Within r2SCAN meta-GGA, La5Ni2B2N5 (I4/mmm) is found to have a density of 6.98 g/cm³, an energy above competing phases of 16 meV/atom, a cohesive energy of 5.92 eV/atom and a states at Fermi level of 0.25 per eV per atom.